{"formula": "MnFe3Se4", "sg": "P-42m", "case": "Te substituting for Se, 1 in 16", "xc": "r2SCAN", "remark": "doubtful: it includes the strain energy of another functional's geometry", "substitution energy E_sub [eV]": -0.10}
{"formula": "WPt₅ intermetallic", "sg": "Cmmm", "case": "(0 1 0) face, thickness t = 11.7 Å", "xc": "r2SCAN+SOC", "WF [eV]": 5.12}
{"formula": "La₂O₃ (lanthanum sesquioxide)", "sg": "R3̄c", "case": "N replacing O, 1 out of 18", "xc": "r2SCAN+D4", "total spin magnetic moment of the cell [μ_B]": 1, "largest local magnetic moment (spin contribution) [μ_B]": 0.763}
{"formula": "Ni₂Mo₃O₈ (nickel molybdenum oxide)", "sg": "P6₃mc", "case": "Fe replacing Ni (4-fold site), 1 out of 4", "xc": "r2SCAN", "remark": "doubtful: a label or description may not fit the structure that was computed", "DOS within ~0.4 eV of EF [states/eV per atom]": 0.206, "spin polarisation near the Fermi level [%]": -79.10, "total spin magnetic moment of the cell [μ_B]": 10, "largest local magnetic moment (spin contribution) [μ_B]": 3.870}
{"formula": "InSbS₃", "sg": "C2/m", "case": "isolated sheet, layer number N = 1", "xc": "r2SCAN+D3(BJ)", "ionization energy [eV]": 6.02}
{"formula": "Co₂Pd₃Mn₄ intermetallic", "sg": "C2/m", "xc": "TM", "remark": "doubtful: it includes the strain energy of another functional's geometry", "E_form [eV/atom]": 0.04}
{"formula": "Hf₅FeSb₂ (hafnium iron antimonide)", "sg": "C2/c", "case": "Mo replacing Fe, 1 out of 4", "xc": "r2SCAN+rVV10", "DOS within ~0.4 eV of EF [states/eV per atom]": 0.823}
{"formula": "InAlPAs", "sg": "P4̄m2", "case": "neutral Al antisite on the P site, relative to the pure elements, supercell of 32 atoms", "xc": "r2SCAN+D3(BJ)-ATM+SOC", "remark": "doubtful", "ΔEf [eV]": 3.51}